Co(acac) adsorbed on Al/Co-terminated CoAl(110), acac: acetylacetonate | rev-vdW-DF2 (remark: the program warned about an electronic state) | shortest adsorbate-surface Co-Co bond length 2.24 Å | shortest Co–Al bond length between adsorbate and surface 2.43 Å | shortest C–Co bond length between adsorbate and surface 2.02 Å | shortest O–Al bond length between adsorbate and surface 1.96 Å | shortest O–Co bond length between adsorbate and surface 1.99 Å | longest C-C bond length in the adsorbate 1.51 Å